Formula & Space group & System & Theory & Remark & Mean electron effective mass [electron masses] \\
\hline
MgCd2Te2S & Imm2 & - & DFT (r2SCAN) & - & 0.15 \\
InGaS2 & R3m & sheet, 1 layer & DFT (LDA) & - & 0.21 \\
ordered Hf$_{0.5}$Zr$_{0.5}$SSe & P2/m & two-dimensional (2D) nanosheet, 1L & GLLB-SC & - & 0.42 \\
ordered Al$_{0.5}$Ga$_{0.5}$InO$_3$ & R3 & - & DFT (PBEsol) & - & 0.23 \\
WSSe & Cm & two-dimensional (2D) nanosheet, 3-layer slab & rev-vdW-DF2 & doubtful & 0.62 \\
SnGe2O6 & C2/c & - & DFT (PBEsol) & - & 0.33 \\
InAlGa2O6 & R3 & - & PBE+D3 & - & 0.24 \\
ordered SnS$_{1.8}$Se$_{0.2}$ & Cm & two-dimensional (2D) nanosheet, 2-layer slab & PBE+D3(BJ) & doubtful & 0.39 \\
Ba2SrTi3O9 & P-3m1 & - & DFT (LDA) & - & 0.54 \\
ZnScGaO4 & Imma & - & DFT (PBE) & - & 0.28 \\
Ga$_4$ScAl$_3$P$_8$ & Fmm2 & - & DFT (PBEsol) & - & 0.43 \\
CsRbZrCl$_6$ & F$\bar{4}$3m & - & SCAN & doubtful & 2.23 \\
ordered LiZnAs$_{0.25}$P$_{0.75}$ & P$\bar{4}$3m & - & DFT (r2SCAN) & - & 0.30 \\
beta-lead(II) oxide & Pbcm & - & PBE+D3(BJ) & - & 0.32 \\
Ga$_3$Al$_3$AsP$_5$ & Cm & - & revPBE+D3(BJ) & doubtful & 0.37 \\
Si3H & P-3m1 & sheet, 2 layers & rev-vdW-DF2 & - & 0.22 \\
In$_4$GaBP$_3$As$_3$ & Cm & - & DFT (r2SCAN) & doubtful & 0.07 \\
H$_2$CrO$_2$ & Cmc2$_1$ & two-dimensional (2D) nanosheet, 2-layer slab & r2SCAN+rVV10 & not the ground state & 0.62 \\
Ga2AlP2As & P3m1 & - & DFT (PBE) & - & 0.10 \\
ordered CsCd$_{0.5}$Hg$_{0.5}$F$_3$ & Fm$\bar{3}$m & - & PBE+D3 & - & 0.40 \\
SrPbHfTiO$_6$ & I$\bar{4}$ & - & DFT (PBE) & doubtful & 0.89 \\
Cd3Hg3Be2Zn4S12 & Cm & - & DFT (LDA) & - & 0.11 \\
2H-cadmium iodide & - & - & LAK & - & 0.46 \\
ordered InSe$_{0.75}$S$_{0.25}$ & Cm & two-dimensional (2D) nanosheet, 1L & PBE+D3(BJ) & - & 0.20 \\
ordered RbAuI$_{0.5}$Br$_{2.5}$ & P1 & - & MS2 & - & 0.15 \\
yttrium orthoaluminate & P3m1 & - & DFT (r2SCAN) & - & 0.41 \\
Na3As-type sodium antimonide & - & - & DFT (PBEsol) & - & 0.07 \\
GaAl3PSb2As & Pm & - & DFT (r2SCAN) & - & 0.35 \\
InGaAlN$_3$ & Cm & - & DFT (PBEsol) & - & 0.16 \\
2H-MoTe2 & P63/mmc & sheet, 3 layers & GLLB-SC & doubtful & 0.56 \\
W2MoS3Se3 & Cm & - & optB86b-vdW & doubtful & 0.54 \\
Li2Ag2Cl3Br & R3m & - & DFT (PBEsol) & - & 0.34 \\